r2SCAN predicts that CsRbBa2P2 in P-4m2 has an electron effective mass of 0.30 m_e.
PBEsol predicts that Cu3AuS2 in R32 (+1.5% uniaxial strain along [0001]) has an electron effective mass of 0.56 m_e.
PBEsol gives monoclinic Cs2NiTe2 in #12 an electron effective mass of 0.75 m_e.
LDA predicts that monoclinic C10H4Br4N2 in #9 (under 4 GPa) has an electron effective mass of 2.25 m_e.